{"compound": "clean 2×1-reconstructed Si(001) surface", "system": "band of the Si-H stretch of SiH2 bonded to Cl and Si (2 modes per cell) at the reacting site after the step SiH3Cl(g) → SiH2Cl* + H* (at the two atoms of one dimer (bare Si and bare Si)), lateral cell size 2.4 nm²", "method": "PBEsol", "remark": "not checked against measurements; the product may have lower forms; rough, from few k-points", "sum of the two in-plane components of the infrared intensity per cell [km/mol]": 180}
{"compound": "β-Si3N4(0001) with 6.0 NH2 and 6.0 NH per nm²", "system": "band of the N-H stretch of hydrogen-bonded NH bonded to two Si (one mode per cell) at the reacting site after the step N-H* + SiMe3(NMe2) → N-SiMe2(NMe2)* + CH4, 1.5 nm² cell", "method": "PBEsol", "remark": "not checked against measurements; the product may have lower forms; rough, from few k-points", "sum of the two in-plane components of the infrared intensity per cell [km/mol]": 940}
{"compound": "α-cristobalite SiO2(101) surface with 4.9 single silanol groups per nm²", "system": "band of the rock of CH3 bonded to N (mixed with the antisymmetric deformation of CH3 bonded to N; the highest in wavenumber of 5 such; one mode per cell) at the reacting site after the step O-H* + SiMe2(NMe2)2 → O-SiMe(NMe2)2* + CH4, lateral cell size 1.6 nm²", "method": "r²SCAN+rVV10", "remark": "not checked against measurements; the product may have lower forms", "IR band intensity per simulation cell (electric field along the surface normal) [km/mol]": 15}